We ran DFT (r2SCAN) on Ce2CrIrP2O2 [P-4m2] and found that its sizes of spin moments (with spin-orbit coupling, Ce) is 0.57 μB, its sizes of spin moments (with spin-orbit coupling, Cr) is 2.47 μB and its net spin moment (with spin-orbit coupling) is 3.66 μB per formula unit.

We ran DFT (r2SCAN) on Tl$_3$AgMn$_2$Se$_6$ [C2/m, #12] and found that its sizes of spin moments (with spin-orbit coupling, Mn) is 3.81 μB, its sizes of spin moments (with spin-orbit coupling, Se) is 0.17 μB and its net spin moment (with spin-orbit coupling) is 6.59 μB per formula unit.

When Ba$_2$CaCu$_2$HgO$_6$ (Hg1212) is calculated with r2SCAN+U, the sizes of spin moments (with spin-orbit coupling, Cu) is 0.56 μB.

We ran DFT (r2SCAN) on BaPdNp$_2$S$_4$ [Cmcm, #63] and found that its sizes of spin moments (with spin-orbit coupling, Np) is 3.49 μB.

When Hf$_4$CoPd [P4/mcc, #124] is calculated with DFT (r2SCAN), the sizes of spin moments (with spin-orbit coupling, Co) is 0.26 μB.

When RbPtNpS$_3$ [Cmcm, #63] is calculated with r2SCAN+rVV10, the sizes of spin moments (with spin-orbit coupling, Pt) is 0.18 μB and the sizes of spin moments (with spin-orbit coupling, Np) is 2.75 μB.

When La$_2$TiPd$_3$Sn$_4$ [P-4m2, #115] is calculated with DFT (r2SCAN), the sizes of spin moments (with spin-orbit coupling, Ti) is 0.74 μB.

We ran DFT (r2SCAN) on HfCrMn [Pm, #6] and found that its sizes of spin moments (with spin-orbit coupling, Cr) is 2.44 μB, its sizes of spin moments (with spin-orbit coupling, Mn) is 2.96 μB and its net spin moment (with spin-orbit coupling) is 0.08 μB per formula unit.